Formula	Space group	Case	Method	Remark	Maximum zone-center phonon frequency (no LO-TO splitting) [cm^-1]
Ru₅Ge	P3̄m1	-	PET-OMat-S (machine-learned potential)	without LO-TO splitting	221
Ta₂Si	P3̄m1	biaxially strained by -3% in the (101̄0) plane	DFT-LDA	without LO-TO splitting	444
ScAgSe2	R3m	-1.5% uniaxial strain along [0001]	DFT (PBEsol)	without LO-TO splitting	277
HfTaW	Imma	-	PET-MAD-S 1.6 (machine-learned potential)	without LO-TO splitting	228
BaCuP	P6̄m2	-	vdW-DF2	without LO-TO splitting	172
Al₂S₃	R3̄	-	DFT (PBEsol)	without LO-TO splitting	453
BaSrCu3O5	Amm2	-3% biaxial strain in the (001) plane, other dimensions held	DFT (PBEsol)	without LO-TO splitting	614
Sc3InYN5	Imm2	-	PET-OMAD-S (machine-learned potential)	without LO-TO splitting	614